Calculated properties

amorphous SiO2 of low density, one HCl molecule, at one cell's lowest site, centred 3.29 Å from the nearest atom of the undisturbed glass, closest contact H to O 2.01 Å, at rest / r²SCAN+rVV10 (remark: the glass is a bond-switching model) / highest harmonic normal-mode frequency of the gas species with the glass network fixed 2770 cm⁻¹ / ω<sub>harm</sub> of the guest (2nd highest mode, fixed host) 390 cm⁻¹ / 3rd highest harmonic frequency of the guest (host atoms fixed) 350 cm⁻¹ / 4th highest harmonic vibrational wavenumber of the guest in the rigid glass 80 cm⁻¹ / 5th highest harmonic vibrational wavenumber of the guest in the rigid glass 50 cm⁻¹ / 6th highest harmonic vibrational wavenumber of the guest in the rigid glass 20 cm⁻¹
Cl-covered Si(001)-2×1, reaction SiH4(g) + Cl* → H* + SiH3Cl(g) (exchange with a surface group; the two bonds swap partners) at a surface Ge atom next to Ge, 2.36 nm² cell / HSE06-D3(BJ)//r²SCAN+rVV10 (remark: not checked against measurements; a higher saddle may lie on the way; includes a rearrangement after desorption; other bonds change too; the saddle covers only a later part of the step) / overall energy barrier including desorption (largest rise from any state to a later one) 1.35 eV
rhombohedral LaAlO3 (R-3c), vacancy of La, in its lowest form at each charge / DD-r²SCAN (remark: rough, as the host's stress is far from linear; the supercell may bias an open shell's anisotropy; not checked against measurements) / linear strain dependence of the formation energy under in-plane biaxial tension on (001), defect charge -1, Fermi level pinned at the valence band edge -1 meV/% / lowest slope of formation energy vs. tensile strain among defect orientations, uniaxial stress along [100], charge -1, Fermi level at the valence band maximum -22 meV/% / formation energy change per unit tensile strain under [100] uniaxial stress, highest value over orientations, q = -1, E<sub>F</sub> at the valence band maximum 43 meV/%
Si-site-doped SiGe (F-43m) with 3.7×10²⁰ B atoms per cm³ (1.56% of that sublattice), ordered alloy, periodically repeated neutral dopants, lattice constants fixed at the undoped r2SCAN values, no SOC / TASK on r²SCAN geometries (remark: not checked against measurements) / Ω<sub>cell</sub> × rms hole–dopant matrix element M<sub>kk</sub>′ for k and k′ 0.49 Å⁻¹ apart at 0.26 eV from the band edge 23 eV Å³
a-InGaZnO<sub>4</sub> (cooling rate 3 K/ps), Zn atom (bonded to 4 O at 1.98 to 2.10 Å), defect-free, melt-quenched sample 4 / LAK on r²SCAN geometries (remark: such values missed their lab check; a learned potential made the glass) / C_Q(⁶⁷Zn) -23.3 MHz
amorphous In-Ga-Zn oxide (In:Ga:Zn = 1:3:6), O atom (bonded to 2 In, 1 Ga and 1 Zn; 3.84 Å from the defect) at interstitial H (charge +1; as a hydroxyl; nearest metals Zn at 2.5 Å, Zn at 2.5 Å, Zn at 2.5 Å, In at 2.6 Å and Zn at 3.1 Å) / r²SCAN (remark: such values missed their lab check; a learned potential made the glass) / ¹⁷O quadrupole coupling C_Q (eQV_zz/h) 2.48 MHz / EFG tensor asymmetry 0.79
single H<sub>2</sub> molecule in an interstitial position in amorphous 2:1 In-Zn oxide, electron chemical potential at the CBM, H<sub>2</sub> gas reservoir / r²SCAN (remark: a learned potential made the glass; not checked against measurements) / standard deviation over sites beside voids of the formation energy (charge 0, where H2 splits as it settles) 0.28 eV / σ(E<sub>form</sub>) over void-adjacent sites (intact H<sub>2</sub>, q = 0) 0.06 eV
HCl on an otherwise clean Re(0001) surface, undissociated, 0.95 molecules/nm² / r²SCAN+rVV10 (remark: at best metastable, as a reacted form is lower in r2SCAN+rVV10) / surface preparation energy (distortion to the adsorption geometry) 0.03 eV / adsorbate deformation energy 0.00 eV / adsorbate-surface interaction energy relative to the deformed fragments -0.44 eV / nonlocal dispersion component of E<sub>ads</sub> -0.19 eV / ΔE<sub>ZPE</sub> on adsorption 0.03 eV / maximum harmonic frequency of the adsorbate 2799 cm⁻¹
elementary step *Al(N(CH<sub>3</sub>)<sub>2</sub>) → *Al + *N(CH<sub>3</sub>)<sub>2</sub> over Mo(321) / RPBE//rev-vdW-DF2 (remark: this method puts whole depositions too far uphill) / ΔE<sub>rxn</sub> (species adsorbed separately) -0.46 eV
tetragonal P4mm PbTiO<sub>3</sub>(001) ferroelectric capacitor with Cr(001) electrodes under short-circuit boundary conditions, TiO<sub>2</sub>-terminated film of 17 cation planes, bcc Cr electrodes coherently strained to the film, sharp interfaces, monodomain / HSE06 band edges on the r²SCAN+rVV10 line-up (remark: this method missed its lab check; carriers spilled into the film in r2SCAN+rVV10, so barriers and fields reflect a pinned band edge, not the interface) / Φ<sub>n</sub> (P pointing away from the interface) 0.72 eV / electron Schottky barrier height with polarization pointing toward the interface 0.17 eV / Schottky barrier for holes Φ<sub>Bp</sub> (P away from the contact) 2.18 eV / Schottky barrier for holes Φ<sub>Bp</sub> (P toward the contact) 2.72 eV
the gas-phase dissociation As(SH)2 → As(SH) + SH / ωB97M-V//ωB97X-D3(BJ) (remark: not checked against measurements) / ΔE<sub>diss</sub>(0 K) 2.53 eV
beta-N<sub>4</sub>Si<sub>3</sub>, Ti<sub>i</sub> defect, M<sub>tot</sub> = 2 μ_B at q = 0, M<sub>tot</sub> = 1 μ_B at q = -1, metastable state at q = 0 / HSE06 (remark: one charge is never the lowest (negative U); such values missed their lab check) / Franck–Condon relaxation energy in charge state 0 after a vertical transition from charge state -1 1.05 eV / Huang–Rhys factor S for relaxation in charge state 0 from the geometry of charge state -1 28 / 1D effective phonon energy ħΩ, charge 0, 0/-1 CCD 33 meV / Franck–Condon relaxation energy in charge state -1 after a vertical transition from charge state 0 0.80 eV / Huang–Rhys factor S for relaxation in charge state -1 from the geometry of charge state 0 21 / 1D effective phonon energy ħΩ, charge -1, 0/-1 CCD 31 meV
layered hexagonal (held flat) AlN with Sc on 27.1% of the cation sites, clamped to the wurtzite phase's (0001) plane at -1% biaxial strain, one quasi-random Al35Sc13N48 cell / LDA (remark: not checked against measurements) / a 3.179 Å / unit-cell dimension along the c axis 4.442 Å
a vacancy of Pt in free-standing monolayer 1T-PtSe2 / dielectric-dependent range-separated hybrid r²SCAN (remark: such values missed their lab check) / ε(0/1−) − E<sub>v</sub> 1.89 eV / E<sub>c</sub> − ε(0/1−) 0.58 eV / charge-state transition energy E(0/-1) on the absolute vacuum scale -4.55 eV
orthorhombic B<sub>7</sub>ReY<sub>3</sub> (Cmcm, orthorhombic), r²SCAN geometry, a < c < b setting / HSE06 / Sharvin conductance per unit area through the (111) plane 0.243 ×10¹⁵ S/m²
rhombohedral Rh<sub>9</sub>Si<sub>5</sub>Y<sub>4</sub> (R-3m, rhombohedral), cell and coordinates from the r²SCAN meta-GGA / r²SCAN / Sharvin conductance per unit area through the (0001) plane 0.516 ×10¹⁵ S/m² / Sharvin conductance per unit area through the (10-10) plane 0.279 ×10¹⁵ S/m² / Sharvin conductance per unit area through the (11-20) plane 0.279 ×10¹⁵ S/m² / Sharvin conductance per unit area through the (10-11) plane 0.284 ×10¹⁵ S/m²
oxygen vacancy near the Al<sub>2</sub>O<sub>3</sub>/Al<sub>0.25</sub>Ga<sub>0.75</sub>N(0001) interface, 2.7 Å into amorphous Al<sub>2</sub>O<sub>3</sub> from interface 1 (Ga face, (0001), of Al<sub>0.25</sub>Ga<sub>0.75</sub>N), site bonded to 4 Al / HISS (remark: one site in one model; a metastable level in HSE06; includes a wider rearrangement of the stack; the same calculation in HSE06 missed its lab check) / defect transition level (+1/0) above E<sub>V</sub> of Al<sub>0.25</sub>Ga<sub>0.75</sub>N 2.96 eV
MgO in the rock-salt structure with Be occupying 1 of the 16 Mg sites in the cell, (001) film at +1% biaxial strain, space group Cm, pseudocubic axes a ≤ b, single domain at 0 K and fixed strain / r²SCAN+rVV10 with PBEsol's Born charges and ε∞ (remark: this method missed its lab check; r2SCAN+rVV10 misses the rise in permittivity seen in real (Be,Mg)O films) / mean static relative permittivity 10.1 / zero-frequency dielectric constant for E ⊥ film plane 9.11 / static dielectric tensor component ε<sub>aa</sub> 10.6 / static κ along the b axis 10.6 / static dielectric tensor component ε<sub>cc</sub> 9.11
gaseous WI5, name: tungsten pentaiodide / binary-encounter-Bethe (BEB) theory on Hartree-Fock orbitals with an ωB97M-V threshold (remark: not checked against measurements; its ionization threshold is unsure; Hartree-Fock's electronic state may differ from DFT's) / maximum total ionisation cross section by electron impact 29.6 Å² / peak position of the electron-impact ionization cross section 55 eV
gas-phase dissociation MoMe(CO)3⁻ → MoMe(CO)2⁻ + CO / ωB97M-V//ωB97X-D3(BJ) (remark: not checked against measurements; unsure, as CCSD(T) disagrees; a ground state's spin is unsure) / reaction energy for dissociation at 0 K 2.67 eV
CHCHC(a) → CCHC(a) + H(a) on the Al-terminated (110) face of Al<sub>3</sub>Ti / RPBE//rev-vdW-DF2 (remark: not checked against measurements) / ΔE<sub>rxn</sub> (species adsorbed separately) 0.38 eV
the intermediate in the aqueous cleavage of the Si-O bond of Si(CH=CH2)(OH)2-OSiH3 (a cluster model of a low-k film or a silane's monolayer) by acid hydrolysis with H3O⁺, 3 further explicit waters, etchant at 1 mol/L, associative path; at this point: adduct / B3LYP-D4/C-PCM / d(Si–O) for the bond to the leaving group 1.871 Å
dissociation of adsorbed CH<sub>3</sub>NH<sub>2</sub> into CH<sub>3</sub>NH* and H* on Si-terminated t-WSi<sub>2</sub>(112) (tetragonal) / harmonic transition-state theory on rev-vdW-DF2 (remark: this method missed its lab check on barriers) / log10(k<sub>f</sub>/s⁻¹) at 200 °C 5.2 / log10(k<sub>f</sub>/s⁻¹) at 300 °C 6.5 / log10(k<sub>f</sub>/s⁻¹) at 400 °C 7.4 / 300 °C reverse rate constant per site at unit coverages, log10(k/s⁻¹) -0.2 / log10 γ at 300 °C, γ = reaction probability per gas-surface collision -0.2
D022 Al<sub>3</sub>Ta, Strukturbericht D0_22 / r²SCAN (remark: not checked against measurements) / square of the intraband plasma energy along the a axis 3.63 eV² / ħ²ω_p² (Drude, E ∥ c) 3.89 eV²
the reaction TiH(CH3)Cl2* + H* → Ti(CH3)Cl2* + H2* on Al-terminated γ-TiAl(110) / harmonic transition-state theory on optB88-vdW//rev-vdW-DF2 (remark: the same calculation in rev-vdW-DF2 missed its lab check on barriers; the saddle is only one stage's, and another may be higher; DFT didn't follow the whole path) / log10 of the forward reaction rate per site in s⁻¹ at unit coverages and 200 °C -2.6 / log10 of the forward reaction rate per site in s⁻¹ at unit coverages and 300 °C 0.2 / log10 of the forward reaction rate per site in s⁻¹ at unit coverages and 400 °C 2.3 / 300 °C reverse rate constant per site at unit coverages, log10(k/s⁻¹) 5.7
amorphous silicon oxycarbide with 9% C and no H (modelled as Si42C10O64), one NH3 molecule, at one cell's bottleneck, in a ring of 9 Si, 2 C and 7 O atoms, centred 1.57 Å from the nearest atom of the undisturbed glass, closest contact H to O 1.70 Å / transition-state theory on r²SCAN+rVV10 (remark: not checked against measurements; the glass is a bond-switching model; may hold only below about 10^-3 Pa; for the intact gas, which may also react with the glass; uncertain by an order of magnitude or more; a real film may be far more permeable) / log10 permeability coefficient (mol m⁻¹ s⁻¹ Pa⁻¹) for that cell at 25 °C, dilute gas -48.8
adsorbate-free Rh (111) facet, C atom (in C8H10O2Ru; bonded to 3 C and Ru; one of 2 alike) of the adsorbed product of the step Ru(dmbd)(CO)3 → Ru(dmbd)(CO)2* + CO* (dmbd = 2,3-dimethylbutadiene), surface concentration Γ = 1.01 nm⁻² / RPBE ΔSCF on r²SCAN+rVV10 geometries (remark: its lab check passed, but had no case like this; the product may have lower forms; a charge-transfer final state, so the main line may lie higher) / C 1s XPS peak position on a Fermi-referenced binding-energy scale calibrated with one measured line 284.43 eV
WO<sub>2</sub>(OH)⁺ → WO(OH)⁺ + O (gas phase) / ωB97M-V//ωB97X-D3(BJ) (remark: not checked against measurements) / reaction energy for dissociation at 0 K 5.98 eV
rutile-structured TiO<sub>2</sub>, (001) epi film, 50% of full strain to SnO<sub>2</sub>, SG I-4, ideal rutile axes a ≤ b, single domain, 0 K, const. strain / LDA (remark: the same calculation in r2SCAN+rVV10 missed its lab check; its symmetry isn't settled; undoped rutile TiO2 comes out much too soft) / mean static relative permittivity 268 / zero-frequency dielectric constant for E ⊥ film plane 411 / static dielectric tensor component ε<sub>aa</sub> 197 / static κ along the b axis 197 / static dielectric tensor component ε<sub>cc</sub> 411
Ru(0001)-p(2×2)-O (θ = 1/4, hcp sites), C atom (bonded to 3 H and N; one of 3 alike) of intact adsorbed AlH3(NMe3), surface concentration Γ = 0.99 nm⁻² / r²SCAN+rVV10 (remark: at best metastable, as a reacted form is lower) / shortest C–H bond 1.09 Å / longest C–H bond length 1.10 Å / carbon–nitrogen bond length 1.47 Å / height above the topmost non-hydrogen atom of the adsorbate-free surface 2.9 Å
cubic V (Im-3m, cubic), slip by 1/2[1-11] on the (110) plane, ε<sub>∥</sub> = +2% (biaxial, in-plane, tension positive) / r²SCAN / magnitude of the slip displacement vector 2.635 Å
first intermediate in the aqueous cleavage of the Si-O bond of Si(OH)2F-OSiH3 (a cluster model of SiO2) by water (helped by H2SO4), 3 further explicit waters, etchant at 1 mol/L, its parts already together, associative path; at this point: adduct / B3LYP-D4/C-PCM / d(Si–O) for the bond to the leaving group 1.642 Å